{"formula": "CaLaSe2", "sg": "R-3m", "xc": "HSE06", "theoretical VBM–CBM gap [eV]": 0.00}
{"formula": "Ca2MgTe3", "sg": "P-3m1", "xc": "HSE06", "theoretical VBM–CBM gap [eV]": 2.45}